Calculated properties

Crystal; Case; Theory; Remark; Result
rutile TiO2 supercell (8 formula units) with 1 Sc and 1 P substituting for Ti atoms; most stable of the configurations tested, unstressed, monoclinic Cm, axes as in ideal rutile with a ≤ b; PBEsol on r2SCAN+rVV10 geometries; not checked against measurements; "average Born effective charge of Sc along the a axis 4.30 e; average Sc Born charge Z* parallel to b 4.30 e; average c-axis Born charge of scandium 5.21 e; average Born effective charge of O along the a axis -2.65 e; average O Born charge Z* parallel to b -2.65 e; average c-axis Born charge of oxygen -3.36 e"
one CO2 molecule on free-standing monolayer h-BN with a triangular nine-atom hole (six B and three N) whose 9 rim atoms each carry one H; at the equilibrium physisorption geometry; r2SCAN+rVV10; -; computed band gap at Γ for a periodic sheet of 96 atoms 4.66 eV